Q: What does HSE06+D3 give for C6H18Cl4P2Si (P21/c) (at 2 GPa)?
A: The calculated E$_{g}$ (direct) is 5.688 eV.

Q: What does LDA give for C$_{6}$FeGe$_{2}$P$_{6}$ (P-3) (at the lattice parameters of FePb$_{2}$C$_{6}$P$_{6}$)?
A: The calculated E$_{g}$ (direct) is 1.037 eV.